Simulation summary

Hg₂Sb₂Te₅ [P-3m1] by DFT-LDA → density of states within about 0.4 eV of the Fermi energy 0.326 states/eV per atom
CdGeS₂ [Pm] by DFT (PBEsol) (remark: doubtful) → density of states within about 0.4 eV of the Fermi energy 0.092 states/eV per atom